## amorphous SiO2 with 4.1 OH per nm², reaction O-H* + HfCl4 → O-HfCl3* + HCl at a full inhibitor layer of bis(dimethylamino)dimethylsilane (bound by SiMe2(NMe2)2 + H* → SiC4H12N* + C2H7N; 2.1 per nm²), 1.45 nm² cell, gas at 10 Pa
transition-state theory on r2SCAN+rVV10 results
remark: not checked against measurements; from a constrained structure, not a true saddle; one patch of a glass that a learned potential made; the slab has a lower form; the top may be a constrained point on the way into the layer; with estimated vibrations
log10 of the net rate per site in s⁻¹, ignoring competing reactions (150 °C): 4.1
log10 of the net rate per site in s⁻¹, ignoring competing reactions (250 °C): 3.9
log10 of the net rate per site in s⁻¹, ignoring competing reactions (350 °C): 3.4